Compound & Symmetry & Theory & Calculated energy gap [eV] & expt. \\
\hline
Co8Fe5Ge3 & Pm-3m, No. 221 & r²SCAN & 0.00 & - \\
IrNiSr2O5 & P4/mmm, No. 123 & r²SCAN & 0.00 & - \\
Ag2Se & Fm-3m & HSE & 0.00 & Ag2Se (β): band gap 0.07 eV \\
GaNaTe2 & I4/mcm, No. 140 & HSE & 0.93 & - \\
CuBa2O3Br & C2/m, No. 12 & r2SCAN+rVV10 & 0.00 & - \\
Mg7Y2S10 & Cm, No. 8 & HSE & 2.89 & - \\
Sn3PO4Br3 & R3, No. 146 & HSE & 3.92 & - \\
Cu2Zn2Al4Te9 & C2 & r2SCAN+rVV10 & 1.59 & - \\